First-principles data

Crystal & Symmetry & Functional & Energy of formation [eV per atom] \\
\hline
Ag8TlSe & Cmcm & r2SCAN+rVV10 & -0.08 \\
YGe3 & Cmcm & LDA & -0.55 \\
InZnN2 & I-42d & r2SCAN+rVV10 & 0.21 \\
Zn4H2SCl4 & P63mc & HSE06 & -0.87 \\
CrLu2SbO7 & P4_122 & r2SCAN+U & -2.94 \\
In2GeCl6 & Fm-3m & r2SCAN+rVV10 & -1.06 \\
Mg2Bi4NaO4F9 & C2/c & HSE06 & -2.46 \\
HgMgTe2 & I-42d & r2SCAN+rVV10 & -0.58 \\
SnTiTl4O6 & P2_1/m & r2SCAN+U & -1.69 \\
ZnAg3Pd2 & P4/mmm & r2SCAN & -0.26 \\
SnGeS2 & P2_1/m & r2SCAN+rVV10 & -0.24 \\
Sb3Te2 & R-3m & r2SCAN+rVV10 & -0.05 \\